Simulation summary

- BaPd2Ga2Al [Cmcm]: DFT-r2SCAN modulus of rigidity 38.6 GPa, Young's modulus (Y) 101 GPa, Poisson ratio (ν) 0.31, theoretical density 7.14 g/cc, bulk modulus (K) 87.1 GPa, universal elastic anisotropy (AU) 0.29
- AgS3Br [P-1]: r²SCAN+rVV10 energy above the hull (EAH) 56 meV/atom, atomization energy per atom 2.89 eV atom⁻¹, theoretical density 3.69 g/cc
- Y6InSe5 [C2/m]: r²SCAN+rVV10 unscreened Drude ħω_p 4.00 eV, minimum principal-axis bare plasma energy ħω_p,min 3.82 eV, lowest plasmon energy 12.07 eV, absorptance averaged over the solar spectrum in the opaque limit 53 %, visible light transmittance of a 10 nm film 44 %, hyperbolic bandwidth 0.00 eV
- Rb2BiInTe4 [I-42m]: DFT-HSE06 theoretical smallest valence-to-conduction band separation at the same k-point 1.76 eV, theoretical Eg^SOC 0.59 eV, theoretical minimum vertical band gap in the presence of SOC 1.44 eV
- Cs2SiSe4 [C2/m]: r²SCAN+rVV10 E_f -1.0 eV atom⁻¹
- HfNiRhPd [Pmmm]: DFT-r2SCAN unscreened Drude ħω_p 4.19 eV, minimum principal-axis bare plasma energy ħω_p,min 3.91 eV, lowest plasmon energy 9.58 eV, absorptance averaged over the solar spectrum in the opaque limit 46 %, visible light transmittance of a 10 nm film 12 %, hyperbolic bandwidth 0.00 eV
- Ba2CuWO6 [C2]: r²SCAN+U theoretical bandgap energy 2.0 eV
- Ag2CuI3 [Cmc21]: r²SCAN+rVV10 minimum copper–iodine bond distance d_min 2.59 Å, minimum silver–iodine bond distance d_min 2.82 Å
- Y2AuGa [Amm2]: DFT-r2SCAN average partial charge on yttrium by Bader partitioning 1.67 e, average partial charge on gold by Bader partitioning -1.94 e, average partial charge on gallium by Bader partitioning -1.41 e
- Cu2MnGeTe2S2 [C2]: DFT-r2SCAN occupied S 3p band center relative to the valence band maximum -4.28 eV
- Hf3ZrS8 [R-3m]: r²SCAN+rVV10 Zr quadrupolar coupling constant CQ (absolute value) 1.11 MHz, highest ν_NQR(Zr) 0.332 MHz
- C4H5N5O4 [Pc]: r²SCAN+rVV10 shifted to the HSE06 gap n(589 nm) at 39° from c 1.52, 589 nm refractive index along an indicatrix axis inclined at 48° to a 2.20, refractive index along the b axis at 589 nm 2.76
- RbKNa2Se2 [P4mm]: r²SCAN+rVV10 conduction-band density-of-states effective mass 0.27 m_e, effective density of states in the conduction band at 300 K 3.5e+18 per cm³, energy of the next conduction band above the lowest one 1.45 eV, hole effective mass mh* 2.0 m_e, hole density-of-states effective mass 4.5 m_e, valence band effective density of states Nv at 300 K 2.4e+20 per cm³
- YTi2Fe9 [R-3m]: DFT-r2SCAN (remark: metallic, and in good metals electrons carry most of the heat) Pugh's ratio B/G 1.65, longitudinal sound velocity vL 6.10 km s⁻¹, transverse elastic wave velocity vt 3.53 km s⁻¹, Debye velocity 3.92 km s⁻¹, Debye temperature 485 K, minimum lattice thermal conductivity κ_min 1.3 W/mK
- FePt5Cu2 [I4/mmm]: DFT-r2SCAN site-resolved magnetic moment (Fe) 3.56 μ_B, site-resolved magnetic moment (Cu) 0.06 μ_B
- PdAgAuAl [P4mm]: DFT-r2SCAN product of resistivity and electron mean free path along the least favourable axis 10.9 ×10⁻¹⁶ Ω m²